Computed values

Crystal  Case  Theory  Remark  Insertion energy relative to bulk Cu [eV]  Dissolution energy with respect to a free Cu atom [eV]
an extra Cu atom in amorphous LaAlO3  charge +1, Fermi level at mid-gap, mean over cells' lowest sites  r2SCAN  not checked against measurements; a learned potential made the glass  1.00  -2.90